Computed values

Crystal & Symmetry & Case & Functional & non-dissociative H$_{2}$S adsorption energy with the r2SCAN functional [eV] \\
\hline
MnP-type PdSi & Pnma & (011) surface & DFT (r2SCAN) & -0.29 \\